Computed values

## hexagonal Y$_{6}$IrGe$_{2}$ (No. 189)
r2SCAN results
worst-axis ρ$_{0λ}$: 45.4 ×10⁻¹⁶ Ω m²
current spin polarization: 37 %

## tetragonal Ta$_{2}$S$_{8}$At (No. 97)
r²SCAN+rVV10 results
C$_{abs}$/V of a small sphere in water (400–700 nm): 9.1 μm²/μm³
C$_{abs}$/V of a small sphere in water (700–1350 nm): 7.4 μm²/μm³